Calculated properties

We ran DFT-PBEsol on Ni₁₂In₂AlTe₂ (I4mm) and found that its formation energy is -0.20 eV per atom.

We ran r²SCAN+rVV10 on KSrCa₃Co₈GaGe₇ (I4mm) and found that its density is 5.52 g/cm3, its E_hull (compound itself excluded from the hull) is 82 meV per atom, its cohesive energy is 4.16 eV per atom and its D(E_F) is 0.38 per eV per atom.

When PaFe₄B (P6/mmm) is calculated with DFT (r2SCAN), the calculated electronic band gap is 0.00 eV.

When Ru₄Zn₂Si₃ (R-3m) is calculated with DFT (r2SCAN), the shear modulus G is 75 GPa and the Young's modulus (Y) is 200 GPa.

We ran DFT (r2SCAN) on AuScO₂ (P6₃/mmc) and found that its density is 8.24 g/cm3, its E_hull (compound itself excluded from the hull) is 15 meV per atom and its cohesive energy is 5.69 eV per atom.

When Li₂CaTiO₄ (Pmn2₁) is calculated with hybrid DFT (HSE06), the calculated electronic band gap is 6.45 eV.

When ScCo2Al (Fm-3m) is calculated with DFT (r2SCAN), the density is 5.99 g/cm3, the E_hull (compound itself excluded from the hull) is 4 meV per atom, the cohesive energy is 4.69 eV per atom and the D(E_F) is 0.31 per eV per atom.

We ran DFT (r2SCAN) on Ga₄BN₅ (P-4m2) and found that its shear modulus G is 41 GPa and its Young's modulus (Y) is 114 GPa.

When AgMgGe22O46 (P-1) is calculated with DFT (r2SCAN), the bulk modulus B_0 is 217 GPa.

We ran DFT (r2SCAN) on a single copper impurity atom in VFeB₆ (Pmn2₁) and found that its copper heat of solution is 1.38 eV, its dissolution energy of copper at saturation is 1.38 eV, its Cu solute misfit volume ΔV is 1.9 Å³ and its heat of solution at saturation minus that from the element is 0.00 eV.

When the (0001) facet of CaHf₂N₂ (R-3m) is calculated with DFT (r2SCAN), the surface energy per unit area is 1.54 J m-2.

When K₂ZnZrSeS₃ (P1) is calculated with hybrid DFT (HSE06), the calculated electronic band gap is 3.75 eV.

When Ga₂₄B₈N₃₁F (P1) is calculated with hybrid DFT (HSE06), the formation energy is -0.54 eV per atom.

When ordered Ba₀.₅Sr₀.₅TiO₃ (Fm-3m) is calculated with DFT (r2SCAN), the net magnetic moment μ is 0.00 μB per atom.

When the (10-1) facet of ZrAs₂O₇ (P2₁) is calculated with DFT (r2SCAN), the surface energy per unit area is 0.86 J m-2.

When LiTlO₂ (P-3m1) is calculated with r²SCAN+rVV10, the net magnetic moment μ is 0.00 μB per atom.

We ran DFT (r2SCAN) on Bi₆RuO₁₂ (P-1) and found that its formation energy is -1.21 eV per atom.

When TaFeRu₂ (Fm-3m) is calculated with DFT (r2SCAN), the net magnetic moment μ is 1.19 μB per atom.

When Li₂MgSiTe₂Se₂ (Pmn2₁) is calculated with r²SCAN+rVV10, the net magnetic moment μ is 0.00 μB per atom.

When the (111) facet of Hg₅Cd₁₂SnSe₆S₁₂ (Cm) is calculated with r²SCAN+rVV10, the surface energy per unit area is 0.38 J m-2.

We ran DFT (r2SCAN) on KZr₁₈C₉Br₁₈ (P-3m1) and found that its net magnetic moment μ is 0.00 μB per atom.

We ran r²SCAN+rVV10 on ordered Sn₀.₁Si₀.₉ (P2₁) and found that its density is 2.91 g/cm3, its E_hull (compound itself excluded from the hull) is 52 meV per atom and its cohesive energy is 4.63 eV per atom.

We ran hybrid DFT (HSE06) on RaSn2O5 (C2/c) and found that its formation energy is -1.97 eV per atom.

Experimentally, YNbO4 (C2/c) has a density of 5.52 g/cm³. We ran DFT (r2SCAN) on fergusonite YNbO₄ and found that its density is 5.53 g/cm3, its E_hull (compound itself excluded from the hull) is -113 meV per atom and its cohesive energy is 7.12 eV per atom.

We ran r²SCAN+rVV10 on WTe2 (R3m) and found that its bulk modulus B_0 is 40 GPa.

We ran DFT (r2SCAN) on ordered ZnSe₀.₅S₀.₅ (I-42d) and found that its density is 4.76 g/cm3, its E_hull (compound itself excluded from the hull) is 6 meV per atom and its cohesive energy is 3.02 eV per atom.

We ran r²SCAN+rVV10 on CaCu2S2 (P-3m1) and found that its bulk modulus B_0 is 87 GPa.

When ordered In₀.₂Ga₀.₈N (P3m1) is calculated with G0W0 from r²SCAN (with r²SCAN's spin-orbit coupling added), the calculated E_g^dir (G0W0+SOC) is 1.47 eV and the calculated G0W0+SOC direct–fundamental gap difference is 0.00 eV.

When TaV₂₆N₂₇ (P-6m2) is calculated with DFT (r2SCAN), the formation energy is -1.35 eV per atom.

We ran DFT (r2SCAN) on the (0001) facet of ordered W₀.₈₇₅Mo₀.₁₂₅ (R-3m) and found that its E_vac − E_F is 4.12 eV.

We ran DFT (r2SCAN) on Ca₃GeS₄ (Fmm2) and found that its formation energy is -1.89 eV per atom.

When the (301) facet of CaAl₃SiN₅ (P2₁) is calculated with DFT (r2SCAN), the surface energy per unit area is 1.88 J m-2.